{"compound": "Li3AgH4S4", "space_group": "P2", "method": "hybrid DFT (HSE06)", "mean nearest-neighbor distance dNN(S) [Å]": 1.343}
{"compound": "CuHg2BSe2S2", "space_group": "C2", "system": "1 + 1 superlattice", "method": "DFT (r2SCAN)", "mean nearest-neighbor distance dNN(S) [Å]": 1.912, "mean nearest-neighbor distance dNN(Se) [Å]": 2.111}
{"compound": "YSeS", "space_group": "Pmmn", "system": "2 + 2 superlattice", "method": "DFT (r2SCAN)", "mean nearest-neighbor distance dNN(S) [Å]": 2.381}
{"compound": "Li3AgH4Se2S2", "space_group": "P1", "system": "1 + 1 superlattice", "method": "hybrid DFT (HSE06)", "mean nearest-neighbor distance dNN(S) [Å]": 1.343}